Formula; Case; Method; Si-N Wiberg bond order (bond to the leaving group); IAO charge on the central Si atom [e]; Intrinsic atomic orbital (IAO) charge of the departing nitrogen [e]; Wiberg bond order (WBO) of the new silicon–fluorine bond
the second intermediate in the aqueous cleavage of the Si-N bond of Si(OSiH3)3-NHSiH3 (a cluster model of silicon oxynitride) by F⁻ with NH4⁺; "3 further explicit waters, etchant at 1 mol/L, its parts already together, associative path; at this point: adduct"; ωB97M-V/SMD//B3LYP-D4; 0.44; 1.88; -0.95; 0.48